crystal; symmetry; case; method; result
cubic Ga4SbN3; P-43m, #215; -; vdW-DF-cx; "electronic density of states near the Fermi level (within about 0.2 eV) 0.241 states/eV per atom; polycrystalline shear modulus in the Voigt-Reuss-Hill approximation 39.24 GPa; Young's modulus E in the Hill approximation 104.9 GPa; elastic constant C11 146.9 GPa; elastic constant C12 87.23 GPa; elastic constant C44 47.13 GPa"
antiperovskite Ca3SnO; Pm-3m; +1.5% biaxial strain in the (001) plane; MACE-MPA-0+D3(BJ) (machine-learned potential); "elastic strain energy 3.617 meV per atom; average in-plane normal stress (+ tensile, − compressive) 1.706 GPa"